Computed values

monoclinic zirconium(IV) oxide (space group P2<sub>1</sub>/c, No. 14), fluorine substituting for oxygen complexed with niobium substituting for zirconium (F<sub>O</sub>–Nb<sub>Zr</sub>), charge 0, spin 1, on the O site with 3 Zr at a mean 2.09 Å, about C1 symmetry, nucleus: O with 3 Zr at 2.13 to 2.25 Å and 1 Nb at 2.20 Å, 2.2 Å from the atom with the most spin by HSE06 => isotropic part of the ¹⁷O hyperfine tensor 0.38 MHz, anisotropic ¹⁷O hyperfine coupling constant b (A∥ = a + 2b) -2.34 MHz, ¹⁷O quadrupolar coupling constant C<sub>Q</sub> -0.77 MHz, η<sub>EFG</sub> 0.57, Voronoi spin population of the atom 0.061 electrons, PAW-sphere p spin population of the atom 0.013 electrons
a-InGaZnO (In:Ga:Zn = 3:1:1), In atom (bonded to 5 O; to 6 O without the defect; 2.56 Å from the defect) at an O vacancy holding two H (charge 0; as two H on metals; the missing O was bonded to 4 In; nearest metals In at 2.1 Å, In at 2.2 Å, In at 2.4 Å, In at 2.6 Å and In at 3.8 Å) by HSE06 on r2SCAN geometries (remark: such values missed their lab check, which had only other elements; a learned potential made the glass; the structure isn't a minimum in HSE06) => QCC C_Q for In-115 -205 MHz
Ta4N5 (space group I4/m), interstitial Ge by r2SCAN (remark: not checked against measurements) => solution energy of Ge relative to bulk Ge 5.03 eV
reaction Mo(CH3C(CH2)(CH3)N)((CH3)3CN)* → Mo((CH3)3CN)* + CH3C(CH2)(CH3)N* on Mo/Si-terminated tetragonal MoSi2(110) by rev-vdW-DF2 (remark: this method puts whole depositions too far uphill) => reaction energy E<sub>rxn</sub>, non-interacting separate adsorbates 0.66 eV
Te-site-doped ZnTe (F-43m) with 2.8×10²⁰ As atoms per cm³ (1.56% of that sublattice), neutral dopant in a periodic supercell, lattice parameters fixed at undoped r2SCAN+rVV10 values, -43m site symmetry by r2SCAN (remark: not checked against measurements) => average bond length around As 2.397 angstrom, displacement of the As atom from its ideal lattice site 0.00 angstrom, average nearest-neighbor distance of the replaced atom in the undoped crystal 2.633 angstrom
GaAl<sub>3</sub>P<sub>4</sub> (space group P-43m, No. 215), chromium substituting for gallium (Cr<sub>Ga</sub>), ordered alloy by r2SCAN => closest chromium–phosphorus distance, charge state +1 2.32 angstrom, Δr(Cr) from the lattice site, q = +1 0.02 angstrom, closest chromium–phosphorus distance, charge state 0 2.37 angstrom, Δr(Cr) from the lattice site, q = 0 0.08 angstrom, closest chromium–phosphorus distance, charge state -1 2.41 angstrom, Δr(Cr) from the lattice site, q = -1 0.01 angstrom
titanium monosilicide (space group Pnma, No. 62), potassium diffusion by exchange with a vacancy, on the Si site, paired with a V_Si, axes b < c < a by RPBE on r2SCAN geometries (remark: the same calculation in r2SCAN missed its lab check; an upper bound) => activation energy for diffusion with a frozen-in vacancy concentration 0.64 eV
AlN(10-10) (clean surface), C atom (in C4F3; bonded to 2 C, and to N of the surface) of reacted hexafluorobutadiene (split into 3 × F (on Al) and C4F3 (on Al and N)), surface coverage 1.08 nm⁻² by r2SCAN on r2SCAN+rVV10 geometries (remark: other products may be lower; less sure, as electrons probably drifted into a level that the hole pulls down) => atoms-in-molecules (AIM) charge on C with the core vacancy present and its charge counted -0.50 e, gain in QTAIM electron population of the adsorbate due to the core hole (exaggerates the charge transfer) 1.23